Within r²SCAN+rVV10, the reaction SiH3CH3(g) → SiH3* + CH3* (dissociative adsorption) at two bonded surface atoms (bare Si and bare Si) on otherwise H-covered Si(110) (1.25 nm² cell) is found to have a length of the new Si-Si bond in the product of 2.36 Å and a length of the new C-Si bond in the product of 1.89 Å.